RhCl(PF3)2(ads) → RhCl(PF3)(ads) + PF3(ads) on Rh(111)
functional: harmonic transition-state theory on rev-vdW-DF2
remark: this method missed its lab check on barriers; it probably has a faster way to split
lg(k_fwd/s⁻¹) at 200 °C: 11.8
lg(k_fwd/s⁻¹) at 300 °C: 12.0
lg(k_fwd/s⁻¹) at 400 °C: 12.2
log10 of the reverse rate coefficient in s⁻¹ per surface site at 300 °C, for unit coverages of the reacting species: 8.3
log10 of the reactive sticking coefficient at 300 °C: 0.0

antipolar orthorhombic (Pbca) ZrO2 with Ge on 12.5% of the cation sites, with the dopants filling adjacent cation planes in turn, normal to the polar phase's a axis, stress-free, Zr28Ge4O64 cell
functional: GGA-PBEsol
remark: not checked against measurements
ΔE vs. Pca2_1: 28.6 meV per formula unit

Os2B3 [No. 194], r2SCAN structure
functional: PBEsol + Boltzmann transport with a constant mean free path
remark: the same calculation in r2SCAN missed its lab check
ordinary low-field Hall coefficient RH for B ∥ a at 295 K (negative for electrons): 6.14 ×10⁻¹⁰ m³/C
low-field ordinary Hall coefficient RH at 295 K for B ∥ c: -2.88 ×10⁻¹⁰ m³/C
orientationally averaged weak-field ordinary Hall coefficient at 295 K: 3.13 ×10⁻¹⁰ m³/C

slab model of the antipolar orthorhombic Pbca Hf0.5Zr0.5O2 (211) surface (free-standing, 5 cation layers), indexed on a 10.0 × 5.2 × 5.1 Å cell, Hf and Zr in alternate planes, with 8 H2O taken up on each face per 90 Å² cell
functional: r²SCAN+rVV10
remark: not checked against measurements; some molecules are loosely bound and turn easily; sensitive to the arrangement of H
mean QTAIM charge of the cations in cation plane 1 from the surface with the higher vacuum level: 2.68 e
mean QTAIM charge of the cations in cation plane 2 from the surface with the higher vacuum level: 2.67 e
mean QTAIM charge of the cations in cation plane 3 from the surface with the higher vacuum level: 2.67 e
mean QTAIM charge of the cations in cation plane 4 from the surface with the higher vacuum level: 2.67 e
mean QTAIM charge of the cations in cation plane 5 from the surface with the higher vacuum level: 2.68 e

amorphous In-Ga-Zn oxide (In:Ga:Zn = 4:2:3), Zn atom (bonded to 4 O at 1.94 to 2.00 Å), defect-free, quenched sample 5
functional: LAK on r²SCAN geometries
remark: such values missed their lab check; a learned potential made the glass
⁶⁷Zn quadrupole coupling C_Q (eQV_zz/h): -15.5 MHz

monoclinic (P21/c) HfO2 with Y on 3.12% of the cation sites, Sc on 3.12% of the cation sites and compensating vacancies on 1.56% of the O sites, stress-free, one quasi-random Hf30YScO63 cell
functional: r²SCAN+rVV10
one third of the trace of the static dielectric tensor at fixed strain: 17.1
smallest principal component of the clamped static dielectric tensor: 14.3
middle principal static relative permittivity at fixed strain: 17.8
highest principal static k value at fixed strain: 19.1

the reaction NH3* → NH2* + H* on Ni-terminated δ-Ni2Si(100) (axes b < a < c)
functional: optB88-vdW//rev-vdW-DF2
remark: not checked against measurements
reaction energy for separately adsorbed reactants and products: 0.20 eV

MoO2Cl2 adsorbed on H-terminated Ge(100)-(2×1) with one H per dimer atom, coverage 0.78 per nm², reacted: its Mo on 1 Ge, 1 of its O on 1 Ge, inserted into a surface bond, and in the surface 1 Ge-Ge bond opened
functional: r²SCAN+rVV10
remark: not checked against measurements; other products may be lower
energy of reactive adsorption from the gas phase, negative for exothermic adsorption: -0.50 eV

bare, unpassivated (110) NiAl, C atom (in CO; bonded to O, and to Ni of the surface) of reacted Ni(CO)4 (split into C3NiO3 (on Al and Ni) and CO (on Ni)), coverage 1.08 per nm²
functional: r²SCAN ΔSCF on r²SCAN+rVV10 geometries
remark: its lab check passed, but had no case like this; other products may be lower
BE(C 1s) relative to the Fermi edge with single-line experimental calibration: 286.19 eV

a-InGaO (In:Ga = 1:1), O atom (bonded to 2 In and 1 Ga; 2.83 Å from the defect) at an O vacancy holding one H (charge -1; as H on metal; the missing O was bonded to 3 In; nearest metals In at 1.7 Å, In at 1.9 Å, In at 2.4 Å, Ga at 3.4 Å and In at 3.4 Å)
functional: r²SCAN
remark: not checked against measurements; a learned potential made the glass; metals trap two of the electrons, and in HSE06 such forms are almost never as stable as charge +1; without the cell's charged background, about 0.2 eV higher per unit of positive charge; with the core hole its sign may differ
initial-state oxygen 1s core-electron binding energy minus its mean value in the film without defects: -0.47 eV
initial-state O 1s core-level binding energy shift relative to the same atom in the defect-free structure: 0.08 eV

gaseous GaCl2(SMe)⁻, doublet, anion of: dichloro(methanethiolato)gallium
functional: ωB97X-D3(BJ)
Hirshfeld spin population on the methanethiolato ligand: 0.16

cubic GaSb, H atom occupying a Sb lattice site (HSb), charge -2, H relaxed off the site, like an interstitial beside a vacancy
functional: PBEsol (partly with r²SCAN force constants) + T-matrix
remark: not checked against measurements; the defect's scattering is probably a little low; a weak resonance can come from the cell's size; from a small supercell, whose images affect the defect strongly; the host's gap nearly or wholly closes in this functional; rough, as an atom is too loosely held to be harmonic
frequency of resonant phonon scattering: 0.53 THz

dissociative electron attachment to gas-phase C2H2 yielding C2H⁻ + H, parent molecule: acetylene
functional: ωB97M-V//ωB97X-D3(BJ)
remark: not checked against measurements
0 K thermochemical limit for the reaction: 2.67 eV

S substituting for Ni at the coincidence interface of Pnma NiSi(010) with Ta-terminated WC-type TaN(0001), one solute atom per 1.42 nm², matched at 5:19 surface cells, rotated by 7.4°, TaN strained by 3.5% and -3%
functional: r²SCAN
remark: not checked against measurements; an idealized interface, with no sites tried inside the TaN; the host has moments that may be an artifact; the conductor would break within itself first
surface segregation energy of a substitutional solute from bulk NiSi onto the NiSi fracture surface (< 0 when bound): -5.17 eV

amorphous InGaZnO_x (In/Ga/Zn molar ratio 1/3/2), Ga atom (bonded to 5 O; 3.68 Å from the defect) at an O vacancy holding one H (charge -1; as H on metal; the missing O was bonded to 1 Ga and 3 Zn; nearest metals Ga at 1.6 Å, Zn at 1.6 Å, Ga at 2.0 Å, Ga at 3.2 Å and Ga at 3.3 Å)
functional: r²SCAN
remark: such values missed their lab check; a learned potential made the glass; it may ionize in a larger cell; metals trap two of the electrons, and in HSE06 such forms are almost never as stable as charge +1
C_Q(⁷¹Ga): 35.5 MHz
electric field gradient asymmetry parameter: 0.31

CH4 adsorbed on a free monolayer of h-BN, coverage 0.74 per nm², intact
functional: ωB97M-V//r²SCAN+rVV10
remark: not checked against measurements
binding energy to the surface (negative if bound): -0.15 eV